First-principles data

Q: What does HSE06 on r²SCAN geometries give for an O atom (neighbours Ga at 1.83 Å (which has 4 O), Zn at 1.93 Å (4 O), Zn at 1.95 Å (4 O); H at 2.14 Å; 2.14 Å from the defect) at interstitial H (charge 0; as H on metal; nearest metals Zn at 1.8 Å, In at 2.4 Å, Zn at 2.5 Å, In at 2.9 Å and Ga at 3.2 Å) in low-density amorphous structure of InGaZnO₄ at 5.53 grams per cubic centimetre (remark: a learned potential made the glass; this form is never the stable one in HSE06)?
A: The one-third of the trace of the ¹⁷O hyperfine tensor is -77.0 MHz, the ¹⁷O hyperfine principal value (smallest in magnitude) is -44.0 MHz, the intermediate-magnitude principal value of the ¹⁷O hyperfine tensor is -45.0 MHz and the largest-magnitude ¹⁷O A-tensor principal component is -141 MHz.